{"compound": "single N-for-O substitution in a low-density model of amorphous InGaZnO4 at 4.75 g/cm³", "system": "parent site O, CN = 3: Ga (1.82 Å), In (2.06 Å), In (2.11 Å)", "method": "HISS", "remark": "a learned potential made the glass; not checked against measurements, and a related check on crystals missed; a single hole may be bound too weakly; one site in one model", "charge-state transition level (0/+) under the CBM [eV]": 1.54, "charge-state transition level (-/0) under the CBM [eV]": 0.52, "charge-state transition level (0/+) referenced to the VBM [eV]": 2.07, "charge-state transition level (-/0) referenced to the VBM [eV]": 3.09}